Calculated properties

compound	method	cell volume per atom [Å³ per atom]
AuBe5-type HfNi5	MACE-MPA-0 (machine-learned potential)	12.5